Simulation summary

Compound	Symmetry	System	Functional	Remark	Result
(1 0 0) NiCo<sub>2</sub>W surface	I-4m2	3.5 Å slab	optPBE-vdW	doubtful	WF 4.88 eV
(10-10) Au<sub>6</sub>SrSi surface	R-3m	9.7 Å slab	vdW-DF	doubtful: it includes the strain energy of another functional's geometry	surface energy σ 0.61 J/m²